Calculated properties

1. rhombohedral Ca<sub>13</sub>Bi<sub>3</sub>Se<sub>4</sub>I<sub>9</sub> in R3, sodium atom occupying a calcium lattice site (Na<sub>Ca</sub>): the study of a defect (r²SCAN, against HSE06's band edges, with one trapped carrier's self-interaction removed) defect formation enthalpy at mid-gap E<sub>F</sub> under the growth conditions most favourable to the defect 0.14 eV
2. orthorhombic NaAgSnTe<sub>2</sub> in Pnma, hydrogen interstitial (H<sub>i</sub>): the study of a defect (r²SCAN+rVV10, against HSE06's band edges) defect formation enthalpy at mid-gap E<sub>F</sub> under the growth conditions most favourable to the defect 1.65 eV
3. hexagonal Pb<sub>3</sub>CdBr<sub>8</sub> in P6<sub>3</sub>mc, thallium atom occupying a lead lattice site (Tl<sub>Pb</sub>): the study of a defect (r²SCAN, against HSE06's band edges, with one trapped carrier's self-interaction removed) defect formation enthalpy at mid-gap E<sub>F</sub> under the growth conditions most favourable to the defect 0.56 eV
4. orthorhombic BaCaGa<sub>4</sub>O<sub>8</sub> in Imm2, tin atom occupying a gallium lattice site (Sn<sub>Ga</sub>): the study of a defect (r²SCAN, against HSE06's band edges) defect formation enthalpy at mid-gap E<sub>F</sub> under the growth conditions most favourable to the defect 0.42 eV
5. MgPH in C2, Na on Mg's site: the study of a defect (r²SCAN, against HSE06's band edges, with one trapped carrier's self-interaction removed) defect formation enthalpy at mid-gap E<sub>F</sub> under the growth conditions most favourable to the defect 0.40 eV
6. rhombohedral LaAg<sub>3</sub>Sb<sub>2</sub>S<sub>6</sub> in R3, palladium atom occupying a silver lattice site (Pd<sub>Ag</sub>): the study of a defect (r²SCAN+rVV10, against HSE06's band edges) defect formation enthalpy at mid-gap E<sub>F</sub> under the growth conditions most favourable to the defect 0.58 eV
7. CuAu-ordered InAlAs<sub>2</sub>, hydrogen interstitial (H<sub>i</sub>): the study of a defect (r²SCAN, against HSE06's band edges) defect formation enthalpy at mid-gap E<sub>F</sub> under the growth conditions most favourable to the defect 1.92 eV
8. LuAgSe2 in Pnma, As on Se's site: the study of a defect (r²SCAN, against HSE06's band edges) defect formation enthalpy at mid-gap E<sub>F</sub> under the growth conditions most favourable to the defect 1.00 eV